Si(111), with one H on each top Si atom, etch step (*Si)3Si(CH3) + HCl(g) → (*Si)2SiCl(CH3) + *SiH (HCl breaking the Si-Si back bond), 1.15 nm² cell
functional: HSE06-D3(BJ)//r²SCAN+rVV10 with a ωB97M-V cluster correction
remark: r2SCAN+rVV10 missed its lab check on barriers; a lower path may exist
E(TS) − E(adsorbed reactants): 1.99 eV
transition-state energy relative to the separated reactants: 1.84 eV
backward activation energy E<sub>a</sub>,b: 1.71 eV
overall reaction barrier, taken as the greatest climb from any state to one after it: 1.99 eV